Computed values

- gaseous CuBr2, name: copper dibromide: binary-encounter-Bethe (BEB) theory on G0W0 levels//ωB97X-D3(BJ) (remark: not checked against measurements) electron-impact ionization rate constant (Maxwellian EEDF, Te = 2 eV) 3.1e-16 m³/s, electron-impact ionization rate constant (Maxwellian EEDF, Te = 3 eV) 2.7e-15 m³/s, electron-impact ionization rate constant (Maxwellian EEDF, Te = 5 eV) 1.7e-14 m³/s, electron-impact ionization rate constant (Maxwellian EEDF, Te = 10 eV) 8.4e-14 m³/s
- gaseous Ca(OH), name: hydroxocalcium: binary-encounter-Bethe (BEB) theory on G0W0 levels//ωB97X-D3(BJ) (remark: not checked against measurements) electron-impact ionization rate constant (Maxwellian EEDF, Te = 2 eV) 3e-15 m³/s, electron-impact ionization rate constant (Maxwellian EEDF, Te = 3 eV) 1e-14 m³/s, electron-impact ionization rate constant (Maxwellian EEDF, Te = 5 eV) 3.2e-14 m³/s, electron-impact ionization rate constant (Maxwellian EEDF, Te = 10 eV) 8.9e-14 m³/s
- gaseous Al(CF3)3, name: tris(trifluoromethyl)aluminium: binary-encounter-Bethe (BEB) theory on G0W0 levels//ωB97X-D3(BJ) (remark: not checked against measurements) electron-impact ionization rate constant (Maxwellian EEDF, Te = 2 eV) 5.3e-17 m³/s, electron-impact ionization rate constant (Maxwellian EEDF, Te = 3 eV) 7.8e-16 m³/s, electron-impact ionization rate constant (Maxwellian EEDF, Te = 5 eV) 8.5e-15 m³/s, electron-impact ionization rate constant (Maxwellian EEDF, Te = 10 eV) 6.8e-14 m³/s
- gaseous Fe(acac)2, name: bis(acetylacetonato)iron: binary-encounter-Bethe (BEB) theory on Hartree-Fock orbitals with an ωB97M-V threshold (remark: not checked against measurements) electron-impact ionization rate constant (Maxwellian EEDF, Te = 2 eV) 6.7e-16 m³/s, electron-impact ionization rate constant (Maxwellian EEDF, Te = 3 eV) 4.9e-15 m³/s, electron-impact ionization rate constant (Maxwellian EEDF, Te = 5 eV) 3.2e-14 m³/s, electron-impact ionization rate constant (Maxwellian EEDF, Te = 10 eV) 1.8e-13 m³/s
- gaseous SbCl3(NMe3), name: trichloro(trimethylamine)antimony: binary-encounter-Bethe (BEB) theory on G0W0 levels//ωB97X-D3(BJ) (remark: not checked against measurements) electron-impact ionization rate constant (Maxwellian EEDF, Te = 2 eV) 6.6e-16 m³/s, electron-impact ionization rate constant (Maxwellian EEDF, Te = 3 eV) 5.6e-15 m³/s, electron-impact ionization rate constant (Maxwellian EEDF, Te = 5 eV) 3.7e-14 m³/s, electron-impact ionization rate constant (Maxwellian EEDF, Te = 10 eV) 1.9e-13 m³/s
- gaseous AlF3(C2H4), name: (ethylene)trifluoroaluminium: binary-encounter-Bethe (BEB) theory on G0W0 levels//ωB97X-D3(BJ) (remark: not checked against measurements) electron-impact ionization rate constant (Maxwellian EEDF, Te = 2 eV) 4.5e-17 m³/s, electron-impact ionization rate constant (Maxwellian EEDF, Te = 3 eV) 6.7e-16 m³/s, electron-impact ionization rate constant (Maxwellian EEDF, Te = 5 eV) 7e-15 m³/s, electron-impact ionization rate constant (Maxwellian EEDF, Te = 10 eV) 5.1e-14 m³/s
- gaseous IrF3Cl, name: chlorotrifluoroiridium: binary-encounter-Bethe (BEB) theory on Hartree-Fock orbitals with an ωB97M-V threshold (remark: not checked against measurements) electron-impact ionization rate constant (Maxwellian EEDF, Te = 2 eV) 3.9e-17 m³/s, electron-impact ionization rate constant (Maxwellian EEDF, Te = 3 eV) 5.5e-16 m³/s
- gaseous MoSF3, name: trifluorosulfidomolybdenum: binary-encounter-Bethe (BEB) theory on G0W0 levels//ωB97X-D3(BJ) (remark: not checked against measurements) electron-impact ionization rate constant (Maxwellian EEDF, Te = 2 eV) 1.9e-16 m³/s, electron-impact ionization rate constant (Maxwellian EEDF, Te = 3 eV) 1.7e-15 m³/s, electron-impact ionization rate constant (Maxwellian EEDF, Te = 5 eV) 1.2e-14 m³/s, electron-impact ionization rate constant (Maxwellian EEDF, Te = 10 eV) 6.7e-14 m³/s
- gaseous As(CF3), name: (trifluoromethyl)arsenic: binary-encounter-Bethe (BEB) theory on G0W0 levels//ωB97X-D3(BJ) (remark: not checked against measurements) electron-impact ionization rate constant (Maxwellian EEDF, Te = 2 eV) 1.7e-16 m³/s, electron-impact ionization rate constant (Maxwellian EEDF, Te = 3 eV) 1.4e-15 m³/s, electron-impact ionization rate constant (Maxwellian EEDF, Te = 5 eV) 9.2e-15 m³/s, electron-impact ionization rate constant (Maxwellian EEDF, Te = 10 eV) 5.1e-14 m³/s
- gaseous Co(MeCp), name: (methylcyclopentadienyl)cobalt: binary-encounter-Bethe (BEB) theory on G0W0 levels//ωB97X-D3(BJ) (remark: not checked against measurements) electron-impact ionization rate constant (Maxwellian EEDF, Te = 2 eV) 1.4e-15 m³/s, electron-impact ionization rate constant (Maxwellian EEDF, Te = 3 eV) 7.3e-15 m³/s, electron-impact ionization rate constant (Maxwellian EEDF, Te = 5 eV) 3.5e-14 m³/s, electron-impact ionization rate constant (Maxwellian EEDF, Te = 10 eV) 1.5e-13 m³/s
- gaseous TaI2, name: tantalum diiodide: binary-encounter-Bethe (BEB) theory on G0W0 levels//ωB97X-D3(BJ) (remark: not checked against measurements; a ground state's spin is unsure) electron-impact ionization rate constant (Maxwellian EEDF, Te = 2 eV) 1.3e-15 m³/s, electron-impact ionization rate constant (Maxwellian EEDF, Te = 3 eV) 8.2e-15 m³/s, electron-impact ionization rate constant (Maxwellian EEDF, Te = 5 eV) 4.1e-14 m³/s, electron-impact ionization rate constant (Maxwellian EEDF, Te = 10 eV) 1.7e-13 m³/s
- gaseous Ir(acac)(chd), name: (acetylacetonato)(1,3-cyclohexadiene)iridium: binary-encounter-Bethe (BEB) theory on G0W0 levels//ωB97X-D3(BJ) (remark: not checked against measurements) electron-impact ionization rate constant (Maxwellian EEDF, Te = 2 eV) 2.4e-15 m³/s, electron-impact ionization rate constant (Maxwellian EEDF, Te = 3 eV) 1.4e-14 m³/s, electron-impact ionization rate constant (Maxwellian EEDF, Te = 5 eV) 6.9e-14 m³/s, electron-impact ionization rate constant (Maxwellian EEDF, Te = 10 eV) 3.1e-13 m³/s
- gaseous TiCl3(NHMe), name: trichloro(methylamido)titanium: binary-encounter-Bethe (BEB) theory on G0W0 levels//ωB97X-D3(BJ) (remark: not checked against measurements) electron-impact ionization rate constant (Maxwellian EEDF, Te = 2 eV) 3.6e-16 m³/s, electron-impact ionization rate constant (Maxwellian EEDF, Te = 3 eV) 3.5e-15 m³/s, electron-impact ionization rate constant (Maxwellian EEDF, Te = 5 eV) 2.5e-14 m³/s, electron-impact ionization rate constant (Maxwellian EEDF, Te = 10 eV) 1.3e-13 m³/s
- gaseous WH2F3, name: trifluorodihydridotungsten: binary-encounter-Bethe (BEB) theory on G0W0 levels//ωB97X-D3(BJ) (remark: not checked against measurements) electron-impact ionization rate constant (Maxwellian EEDF, Te = 2 eV) 1.3e-16 m³/s, electron-impact ionization rate constant (Maxwellian EEDF, Te = 3 eV) 1.1e-15 m³/s, electron-impact ionization rate constant (Maxwellian EEDF, Te = 5 eV) 8.1e-15 m³/s, electron-impact ionization rate constant (Maxwellian EEDF, Te = 10 eV) 4.9e-14 m³/s
- gaseous MoEtCl4, name: tetrachloro(ethyl)molybdenum: binary-encounter-Bethe (BEB) theory on G0W0 levels//ωB97X-D3(BJ) (remark: not checked against measurements) electron-impact ionization rate constant (Maxwellian EEDF, Te = 2 eV) 5.6e-16 m³/s, electron-impact ionization rate constant (Maxwellian EEDF, Te = 3 eV) 5e-15 m³/s, electron-impact ionization rate constant (Maxwellian EEDF, Te = 5 eV) 3.4e-14 m³/s, electron-impact ionization rate constant (Maxwellian EEDF, Te = 10 eV) 1.8e-13 m³/s
- gaseous MoH2F, name: fluorodihydridomolybdenum: binary-encounter-Bethe (BEB) theory on G0W0 levels//ωB97X-D3(BJ) (remark: not checked against measurements) electron-impact ionization rate constant (Maxwellian EEDF, Te = 2 eV) 2.6e-16 m³/s, electron-impact ionization rate constant (Maxwellian EEDF, Te = 3 eV) 2e-15 m³/s, electron-impact ionization rate constant (Maxwellian EEDF, Te = 5 eV) 1.2e-14 m³/s, electron-impact ionization rate constant (Maxwellian EEDF, Te = 10 eV) 5.8e-14 m³/s